Calculated properties

| Formula | Symmetry | Case | Method | Remark | Result |
|---|---|---|---|---|---|
| monoclinic HfO2 | P21/c | S on O's site next to Sr on Hf's site, in its lowest form at each charge | hybrid DFT (HSE06) | not checked against measurements | relaxation volume for q = +2, EF at the VBM 17.6 Å^3; relaxation volume in charge state +2 with the Fermi level at the conduction band minimum 17.7 Å^3; strain derivative of the defect formation energy, dE_f/dε, for biaxial tension in the (001) plane, q = +2, EF at the VBM -376 meV/%; strain derivative of the defect formation energy under uniaxial tension along [100], charge state +2, Fermi level at the VBM -120 meV/% |
| MgO | Fm-3m | F on O's site next to Sc on Mg's site, in its lowest form at each charge | DD-r2SCAN | not checked against measurements | relaxation volume for q = +1, EF at the VBM 8.1 Å^3; relaxation volume in charge state +1 with the Fermi level at the conduction band minimum 18.5 Å^3 |
| gallium phosphide | - | S substituting for P neighboring a Ga vacancy, lowest-energy configuration for each charge state | DD-r2SCAN | not checked against measurements | relaxation volume for q = -1, EF at the VBM -9.2 Å^3; relaxation volume in charge state -1 with the Fermi level at the conduction band minimum -6.3 Å^3; lower bound over defect orientations of the formation energy change per unit tensile biaxial strain in the (001) plane, charge -1, Fermi level at VBM 37 meV/%; max. slope of formation energy vs. (001) biaxial tensile strain across orientational variants of the defect, q = -1, EF = VBM 71 meV/%; strain derivative of the defect formation energy for uniaxial stress along [110] (tensile strain positive), charge state -1, EF at the VBM, minimum over defect orientations 9 meV/%; max. dE_f/dε over orientations (uniaxial stress ∥ [110], tensile ε > 0, q = -1, EF = E_VBM) 60 meV/% |
| 4H-SiC | P63mc | S on C's site next to vanadium (V, which isn't a vacancy) on Si's site, in its lowest form at each charge | DD-r2SCAN | not checked against measurements | relaxation volume for q = +2, EF at the VBM 11.5 Å^3; relaxation volume in charge state +2 with the Fermi level at the conduction band minimum 12.4 Å^3; strain derivative of the defect formation energy, dE_f/dε, for biaxial tension in the (001) plane, q = +2, EF at the VBM -495 meV/%; strain derivative of the defect formation energy for uniaxial stress along [100] (tensile strain positive), charge state +2, EF at the VBM, minimum over defect orientations -199 meV/%; max. dE_f/dε over orientations (uniaxial stress ∥ [100], tensile ε > 0, q = +2, EF = E_VBM) -195 meV/% |
| aluminum nitride | - | C substituting for N neighboring Zr substituting for Al, lowest-energy configuration for each charge state | DFT (r2SCAN) | not checked against measurements | relaxation volume for q = -1, EF at the VBM 13.3 Å^3; relaxation volume in charge state -1 with the Fermi level at the conduction band minimum 6.6 Å^3; strain derivative of the defect formation energy, dE_f/dε, for biaxial tension in the (001) plane, q = -1, EF at the VBM -480 meV/%; strain derivative of the defect formation energy for uniaxial stress along [100] (tensile strain positive), charge state -1, EF at the VBM, minimum over defect orientations -195 meV/%; max. dE_f/dε over orientations (uniaxial stress ∥ [100], tensile ε > 0, q = -1, EF = E_VBM) -160 meV/% |
| fluorite calcium fluoride | - | Be substituting for Ca neighboring a Ca vacancy, lowest-energy state along the hop path | DFT (PBEsol) | not checked against measurements | relaxation volume for q = -2, EF at the VBM 15.8 Å^3; relaxation volume in charge state -2 with the Fermi level at the conduction band minimum -5.9 Å^3 |
| silicon | - | substitutional Au impurity neighboring a substitutional Bi impurity, lowest-energy configuration for each charge state | DD-r2SCAN | - | relaxation volume for q = -1, EF at the VBM 18.8 Å^3; relaxation volume in charge state -1 with the Fermi level at the conduction band minimum 21.5 Å^3; lower bound over defect orientations of the formation energy change per unit tensile biaxial strain in the (001) plane, charge -1, Fermi level at VBM -185 meV/%; max. slope of formation energy vs. (001) biaxial tensile strain across orientational variants of the defect, q = -1, EF = VBM -128 meV/%; strain derivative of the defect formation energy for uniaxial stress along [110] (tensile strain positive), charge state -1, EF at the VBM, minimum over defect orientations -115 meV/%; max. dE_f/dε over orientations (uniaxial stress ∥ [110], tensile ε > 0, q = -1, EF = E_VBM) -36 meV/% |
| rutile germania | - | Ta substituting for Ge neighboring a Ge vacancy, lowest-energy state along the hop path | hybrid DFT (HSE06) | not checked against measurements | relaxation volume for q = -3, EF at the VBM 15.3 Å^3; relaxation volume in charge state -3 with the Fermi level at the conduction band minimum -10.0 Å^3 |
| orthorhombic titanium disilicide | Cmcm | interstitial C (C_i) diffusion, at the highest-energy transition state for diffusion along [001], C coordinated by 3 Si and 1 Ti | DFT (r2SCAN) | rough, from a coarse k-mesh | relaxation volume 12.9 Å^3 |
| orthorhombic molybdenum mononitride | Pnma | S in an interstitial position, other low-energy position, S in place of a host N pushed off-site, S neighbors Mo ×6 and N ×6, S offset 0.06 Å from the nearest regular N lattice site | DFT (r2SCAN) | rough, from a coarse k-mesh | relaxation volume 19.9 Å^3 |
| β-Si3N4 | P63/m | Ge on Si's site next to Si on N's site, in its lowest form at each charge | DD-r2SCAN | not checked against measurements | relaxation volume for q = -1, EF at the VBM 12.5 Å^3; relaxation volume in charge state -1 with the Fermi level at the conduction band minimum 10.3 Å^3; strain derivative of the defect formation energy, dE_f/dε, for biaxial tension in the (001) plane, q = -1, EF at the VBM -279 meV/%; strain derivative of the defect formation energy for uniaxial stress along [100] (tensile strain positive), charge state -1, EF at the VBM, minimum over defect orientations -242 meV/%; max. dE_f/dε over orientations (uniaxial stress ∥ [100], tensile ε > 0, q = -1, EF = E_VBM) 124 meV/% |
| corundum (aluminum oxide) | - | C substituting for O neighboring Mg substituting for Al, lowest-energy configuration for each charge state | hybrid DFT (HSE06) | not checked against measurements | relaxation volume for q = -1, EF at the VBM 10.1 Å^3; relaxation volume in charge state -1 with the Fermi level at the conduction band minimum 1.9 Å^3 |